Computed values

α-Si₃N₄ [P31c, No. 159], Al interstitial, chemical potentials referenced to the elemental phases
functional: rev-vdW-DF2 with HSE06 band edges
remark: a lower state may be missing; the guest may have taken a host atom's site; not checked against measurements
E_form (EF at midgap): 3.36 eV
stable charge state q at midgap EF: 1 e

monoclinic As₂Se₃, Na interstitial, chemical potentials referenced to the elemental phases
functional: rev-vdW-DF2 with HSE06 band edges
remark: a lower state may be missing; not checked against measurements
E_form (EF at midgap): -1.31 eV
stable charge state q at midgap EF: 1 e

gamma-InSe, F interstitial, chemical potentials referenced to the elemental phases
functional: r2SCAN+rVV10 with HSE06 band edges
remark: a lower state may be missing; not checked against measurements
E_form (EF at midgap): -3.19 eV
stable charge state q at midgap EF: -1 e

tetragonal PbTiO3 [P4mm], P on O's site, on the 1b site with 1 Ti neighbours at a mean 1.76 Å, with the pure elements as reservoirs
functional: r2SCAN with HSE06 band edges
remark: an unsure finite-size correction; a lower state may be missing; not checked against measurements
E_form (EF at midgap): 5.20 eV
stable charge state q at midgap EF: 7 e

ZrSiO₄ [I4₁/amd, No. 141], P at the Si position, chemical potentials referenced to the elemental phases
functional: HSE
remark: not checked against measurements
E_form (EF at midgap): 1.33 eV
stable charge state q at midgap EF: 1 e
E_f(q = +1, EF = E_VBM): -1.89 eV
E_f(q = -1, EF = E_VBM): 9.38 eV
E_f(q = -2, EF = E_VBM): 15.74 eV

zinc-blende Ge₀.₅Si₀.₅, F at the Ge position, chemical potentials referenced to the elemental phases
functional: r2SCAN with HSE06 band edges
remark: not checked against measurements
E_form (EF at midgap): -0.22 eV
stable charge state q at midgap EF: 0.00 e

ordered Ga₀.₁₂₅Al₀.₈₇₅N [Cm, No. 8], H at the N position, ordered alloy, Wyckoff position 4b coordinated by 3 Al and 1 Ga atoms at 1.90 Å on average, using elemental reservoirs
functional: HSE
remark: not checked against measurements
E_form (EF at midgap): 4.79 eV
stable charge state q at midgap EF: 2 e
E_f(q = +2, EF = E_VBM): -0.44 eV
E_f(q = 0, EF = E_VBM): 5.39 eV
E_f(q = -1, EF = E_VBM): 9.87 eV
E_f(q = -2, EF = E_VBM): 14.90 eV

HfO2 [Pca21], Bi on Hf's site, with the pure elements as reservoirs
functional: HSE
remark: a hybrid suits this metal reservoir poorly; not checked against measurements
E_form (EF at midgap): 8.13 eV
stable charge state q at midgap EF: -1 e
E_f(q = +1, EF = E_VBM): 7.08 eV
E_f(q = -1, EF = E_VBM): 11.17 eV

zinc-blende BP [F-43m], F on P's site, with the pure elements as reservoirs
functional: rev-vdW-DF2 with HSE06 band edges
remark: not checked against measurements
E_form (EF at midgap): 1.70 eV
stable charge state q at midgap EF: 0.00 e

ordered InAs₀.₂₅P₀.₇₅ [P4̄3m, No. 215], Na interstitial, chemically ordered alloy, elemental reservoirs (Δμi = 0 for all species)
functional: r2SCAN+rVV10 with HSE06 band edges
remark: a lower state may be missing; not checked against measurements
E_form (EF at midgap): -0.21 eV
stable charge state q at midgap EF: 1 e

α-TeO₂ [P4₁2₁2, No. 92], Ge at the Te position, chemical potentials referenced to the elemental phases
functional: HSE
remark: not checked against measurements
E_form (EF at midgap): -0.82 eV
stable charge state q at midgap EF: 0.00 e
E_f(q = 0, EF = E_VBM): -0.82 eV
E_f(q = -2, EF = E_VBM): 4.59 eV

HfZrO4 [P21], interstitial Al, an ordered alloy, with the pure elements as reservoirs
functional: rev-vdW-DF2 with HSE06 band edges
remark: a lower state may be missing; not checked against measurements
E_form (EF at midgap): 0.34 eV
stable charge state q at midgap EF: 3 e